| compound | case | theory | remark | (+4/+3) charge transition level above the VBM of amorphous InGaZnO4 [eV] | (+4/+2) charge transition level above the VBM of amorphous InGaZnO4 [eV] |
|---|---|---|---|---|---|
| C substituting for O near the a-SiO2/a-InGaZnO4 interface | in the amorphous InGaZnO4, 5.4 Å away from interface 1 | HSE06 hybrid DFT | one site in one model; one charge is only metastable; the glass itself may hold the carrier; includes a wider rearrangement of the stack; an unsure charge correction; its depth differs with its charge; this method missed its lab check | 3.60 | 2.86 |